Computed values

PBEsol gives the (010) surface of Sc3Cu (Pnma) (13.0 Å film) a surface energy of 1.57 J m-2.

r2SCAN gives the (11-20) face of Ba<sub>2</sub>N (R-3m) (3.9 Å film) (remark: doubtful: it includes the strain energy of another functional's geometry) a surface energy of 0.21 J m-2.

vdW-DF3-opt2 gives the (110) face of La<sub>4</sub>GeP<sub>2</sub> (Cmcm) (8.1 Å film) (remark: doubtful: it includes the strain energy of another functional's geometry) a surface energy of 1.16 J m-2.

AM05 gives the (001) face of Au<sub>6</sub>Ag<sub>5</sub>In (Immm) (18.2 Å film) (remark: doubtful: it includes the strain energy of another functional's geometry) a surface energy of 1.33 J m-2.

SevenNet-0 (machine-learned potential) predicts that the (11-20) face of CsLiTeCl<sub>6</sub> (P312) (6.6 Å film) has a surface energy of 0.10 J m-2.

r2SCAN predicts that the (110) face of MgZr<sub>4</sub>Rh<sub>5</sub> (P4/mmm) (9.2 Å film) has a surface energy of 1.50 J m-2.

PBEsol predicts that the (101) face of Sc<sub>5</sub>RhGa<sub>4</sub> (P4/mmm) (12.9 Å film) has a surface energy of 1.62 J m-2.

r2SCAN gives the (110) face of Ba<sub>2</sub>CaRuO<sub>6</sub> (Fm-3m) (5.9 Å film) (remark: not the ground state) a surface energy of 0.96 J m-2.

HSE06 gives the (101) surface of Zn2GeTe4 (I-42m) (5.3 Å film) a surface energy of 0.19 J m-2.

vdW-DF2 gives the (001) face of La<sub>3</sub>Co (Pnma) (16.2 Å film) (remark: doubtful: it includes the strain energy of another functional's geometry) a surface energy of 0.73 J m-2.

PET-OMat-S (machine-learned potential) gives the (101) face of Zr<sub>4</sub>CoPd (P4/mcc) (4.1 Å film) a surface energy of 1.56 J m-2.

PET-OMat-S (machine-learned potential) gives the (11-20) surface of CoAu2CuSn4 (P3m1) (8.2 Å film) a surface energy of 0.74 J m-2.

SG4 gives the (001) face of ZrCoSi (Pnma) (7.0 Å film) (remark: doubtful: it includes the strain energy of another functional's geometry) a surface energy of 2.86 J m-2.

PBEsol gives the (0001) face of Ni<sub>3</sub>In (P6<sub>3</sub>/mmc) (10.4 Å film) a surface energy of 1.78 J m-2.

HISS predicts that the (010) face of Sc<sub>2</sub>RuGeSi (C2/m) (8.1 Å film) (remark: doubtful: it includes the strain energy of another functional's geometry) has a surface energy of 2.28 J m-2.

r2SCAN predicts that the (11-20) face of ordered In<sub>0.25</sub>Al<sub>0.75</sub>As (P3m1) (4.1 Å film) has a surface energy of 0.58 J m-2.